Simulation summary

With r²SCAN, we obtain for Sc2Zr2Se3S3 (Pm) a mean atomic volume of 23.2 A^3/atom. Calculations on Zr3AlN (Cmcm) (-1.5% uniaxial strain along [001]) with MACE-MPA-0 (machine-learned potential) yield a ΔE vs. the undeformed cell of 2.319 meV/atom and an applied uniaxial stress (σ > 0 for tension) of -2.868 GPa. Calculations on C10H24N2NiO6 (C2) (at 4 GPa) with r2SCAN+rVV10 yield a largest local magnetic moment (spin contribution) of 1.673 Bohr magnetons. With DD-r2SCANH, we obtain for BeZn3Se4 (P-43m) (+1.5% uniaxial strain along [001]) a theoretical minimum direct band gap of 3.321 eV. With HSE06+D3(BJ), we obtain for TiPtSe2Te2 (P3m1) (+3% uniaxial strain along [1-100]) a theoretical bandgap of 0.00 eV. Calculations on CsLiZnF6 (P-31c) with PET-MAD-S 1.6 (machine-learned potential) yield a mean atomic volume of 16.6 A^3/atom. With r²SCAN, we obtain for PS3F (Pc) (+1.2% biaxial strain in the (100) plane) a theoretical minimum direct band gap of 2.610 eV. Calculations on CeIrGa3 (I4mm) with PBEsol yield a DOS within ~0.2 eV of E_F of 1.072 states/eV per atom. With r²SCAN, we obtain for PtPdGeSi (P4mm) a mean atomic volume of 15.2 A^3/atom. With PET-OMat-S (machine-learned potential), we obtain for Ba2MgSb2 (P-3m1) a mean atomic volume of 40.1 A^3/atom. With SCAN, we obtain for MgAg2SnSe4 (I-42m) a CBM effective mass of 0.08 m0. Calculations on Ge3Si2C (Cm) (+2% biaxial strain in the (001) plane) with HSE06 yield a DOS within ~0.2 eV of E_F of 0.018 states/eV per atom. Calculations on ScAl2BN4 (P2/m) with HSE06 yield a theoretical bandgap of 2.64 eV. With PBEsol, we obtain for In3Al4As6Sb (Imm2) (remark: doubtful) a hole conductivity effective mass (directional harmonic mean) of 0.114 m0. Calculations on YNaSn2S4 (P2/m) with r²SCAN yield a theoretical bandgap of 1.03 eV. With PET-OMat-S (machine-learned potential), we obtain for Mn2CoPt2Cu3 (Amm2) a formation energy per atom of -0.13 eV per atom. With r2SCAN+rVV10, we obtain for FeNi9Pd2 (P4/mmm) a magnetization M of 0.86 μB/atom. With LDA (VWN), we obtain for diantimony trioxide (Sb2O3) (P63mc) (at 12 GPa) a theoretical bandgap of 0.80 eV. In the lab, Sb2O3 (phase not stated) at ambient pressure shows a band gap of 4.2 eV. With LDA, we obtain for Nb6C5S (P-31m) a DOS within ~0.4 eV of E_F of 0.470 states/eV per atom. With PBEsol+SOC, we obtain for TaMnIrRh (I-4m2) a theoretical bandgap of 0.00 eV. Calculations on Ba2AgSbO6 (I4/m) (+1.2% uniaxial strain along [001]) with r²SCAN yield a ΔE vs. the undeformed cell of 0.493 meV/atom and an applied uniaxial stress (σ > 0 for tension) of 0.916 GPa. With MS2, we obtain for WSnO4 (Pnna) (remark: doubtful) a hole conductivity effective mass (directional harmonic mean) of 2.190 m0. With HISS, we obtain for 3R-tantalum carbosulfide (+2% biaxial strain in the (0001) plane) a theoretical bandgap of 0.00 eV. With BLYP, we obtain for ordered GaSe0.25S0.75 (C2/m) (C2/m order with 50% unlike pairs) (remark: doubtful: it includes the strain energy of another functional's geometry) a formation energy per atom of -0.62 eV per atom.